DFT results

IrAl(001)/PbZr₀.₅Ti₀.₅O₃(001)/IrAl(001) capacitor (P4mm film, Ir-terminated electrodes) under short-circuit boundary conditions, 17 cation planes thick, ending in (Zr,Ti)O2, ordered alloy, CsCl-type IrAl strained to fit the film, abrupt single-domain model | TASK on r2SCAN+rVV10 geometries (remark: the same calculation in r2SCAN+rVV10 missed its lab check; the electrode is strained by up to 5.7%; sensitive to the k-mesh; carriers spilled into the film in r2SCAN+rVV10, so barriers and fields reflect a pinned band edge, not the interface; includes any change in the interface's bonding) | change in the electron barrier on polarization switching (pointing away from the electrode minus toward it): 1.58 eV
wurtzite-phase Al₀.₆₇Sc₀.₃₃N (0001) layer between two grounded Ti-terminated TiN (111) contacts, 8 cation planes thick, ordered alloy with zigzag chains of the rarer cation, rock-salt TiN strained to fit the film, single domain, with Y in place of all the outermost cations at its top interface, at the bottom electrode | PBEsol on r2SCAN+rVV10 geometries (remark: the same calculation in r2SCAN+rVV10 missed its lab check; the electrode is strained by up to 5.6%; an interface reacted; carriers spilled into the film in r2SCAN+rVV10, so barriers and fields reflect a pinned band edge, not the interface; includes any change in the interface's bonding) | change in the electron barrier on polarization switching (pointing away from the electrode minus toward it): -1.07 eV
a shorted capacitor of polar (Pca21) Hf0.5Zr0.5O2 (001) between Ta-ended TaC(111) electrodes, 8 cation planes thick, ordered alloy, rock-salt TaC strained to fit the film, abrupt single-domain model, polarization counted from cubic fluorite | spin-polarized r2SCAN+rVV10 on geometries relaxed without spin (remark: the same calculation in r2SCAN+rVV10 missed its lab check; includes any change in the interface's bonding) | change in the electron barrier on polarization switching (pointing away from the electrode minus toward it): -0.78 eV
a shorted capacitor of polar (Pca21) Hf0.5Zr0.5O2 (001) between N-ended TiN(111) electrodes, 8 cation planes thick, ordered alloy, rock-salt TiN strained to fit the film, abrupt single-domain model, polarization counted from cubic fluorite, with 1 O removed for each outermost cation at its top interface, at the top electrode | r2SCAN+rVV10 (remark: this method missed its lab check; an electrode reconstructed; includes any change in the interface's bonding) | change in the electron barrier on polarization switching (pointing away from the electrode minus toward it): 1.69 eV | effective screening length: 0.123 Å
orthorhombic (Pca2_1) ZrO₂(001) ferroelectric capacitor with Mo(110) electrodes at zero bias, 8 cation planes thick, bcc Mo strained to fit the film, abrupt single-domain model, polarization counted from cubic fluorite, with 1/2 O added and 1/2 H added for each outermost cation at its top interface, at the top electrode | r2SCAN+rVV10 (remark: this method missed its lab check; includes any change in the interface's bonding) | change in the electron barrier on polarization switching (pointing away from the electrode minus toward it): -0.08 eV | effective screening length: -0.007 Å
capacitor stack at 0 V (film: wurtzite Al₀.₈₆B₀.₁₄N (0001), both electrodes: Ti (0001)), monodomain film with 8 cation planes, chemically ordered with the minority cation in zigzag chains, lattice mismatch taken up by straining the hcp Ti | LDA on r2SCAN+rVV10 geometries (remark: the same calculation in r2SCAN+rVV10 missed its lab check; an electrode reconstructed; an interface reacted; includes any change in the interface's bonding) | change in the electron barrier on polarization switching (pointing away from the electrode minus toward it): -0.01 eV
orthorhombic (Pca2_1) Hf₀.₅Zr₀.₅O₂(001) ferroelectric capacitor with Mo(110) electrodes at zero bias, 8 cation planes thick, ordered alloy, bcc Mo strained to fit the film, abrupt single-domain model, polarization counted from cubic fluorite, with Al in place of all the outermost cations and 1/2 O removed for each outermost cation at its top interface, at the bottom electrode | LDA on r2SCAN+rVV10 geometries (remark: the same calculation in r2SCAN+rVV10 missed its lab check; includes any change in the interface's bonding) | change in the electron barrier on polarization switching (pointing away from the electrode minus toward it): -0.02 eV
CoSi₂(001)/Pca2_1-ZrO₂(001)/CoSi₂(001) junction in short circuit with Si termination of both electrodes, monodomain ferroelectric 8 cation layers thick, CoSi₂ (CaF2 structure) constrained to its in-plane lattice, abrupt interfaces, polarization with respect to Fm-3m fluorite | RPBE on r2SCAN+rVV10 geometries (remark: the same calculation in r2SCAN+rVV10 missed its lab check; includes any change in the interface's bonding) | change in the electron barrier on polarization switching (pointing away from the electrode minus toward it): -0.07 eV
ferroelectric Pca2_1 Hf₀.₅Zr₀.₅O₂(001) film sandwiched between Ta-terminated TaN(111) electrodes under short-circuit conditions, 10 cation monolayers, chemically ordered, rocksalt TaN epitaxially strained to the ferroelectric, atomically sharp interfaces, monodomain, P referenced to the Fm-3m fluorite phase | RPBE on r2SCAN+rVV10 geometries (remark: the same calculation in r2SCAN+rVV10 missed its lab check; an electrode reconstructed; includes any change in the interface's bonding) | change in the electron barrier on polarization switching (pointing away from the electrode minus toward it): -0.74 eV
a shorted capacitor of polar (Pca21) ZrO2 (111) between Ru(0001) electrodes, 6 cation planes thick, hcp Ru strained to fit the film, abrupt single-domain model, polarization counted from cubic fluorite, with 1/2 O added and 1/2 H added for each outermost cation at its top interface, at the top electrode | LDA on r2SCAN+rVV10 geometries (remark: the same calculation in r2SCAN+rVV10 missed its lab check; includes any change in the interface's bonding) | change in the electron barrier on polarization switching (pointing away from the electrode minus toward it): -0.31 eV
short-circuited Mo(110)/wurtzite Al₀.₆₇Sc₀.₃₃N(0001)/Mo(110) capacitor, 8 cation planes thick, ordered alloy with zigzag chains of the rarer cation, bcc Mo strained to fit the film, single domain, with Ti in place of the metal of the electrode's first plane at its top interface, at the bottom electrode | PBEsol with a finer k-mesh on r2SCAN+rVV10 geometries (remark: the same calculation in r2SCAN+rVV10 missed its lab check; an interface reacted; includes any change in the interface's bonding) | change in the electron barrier on polarization switching (pointing away from the electrode minus toward it): -0.38 eV
a shorted capacitor of polar (Pca21) Hf0.5Zr0.5O2 (111) between Ru(0001) electrodes, 6 cation planes thick, ordered alloy, hcp Ru strained to fit the film, abrupt single-domain model, polarization counted from cubic fluorite, with Zn in place of all the outermost cations and 1 O removed for each outermost cation at its top interface, at the top electrode | LDA on r2SCAN+rVV10 geometries (remark: the same calculation in r2SCAN+rVV10 missed its lab check; includes any change in the interface's bonding) | change in the electron barrier on polarization switching (pointing away from the electrode minus toward it): 0.31 eV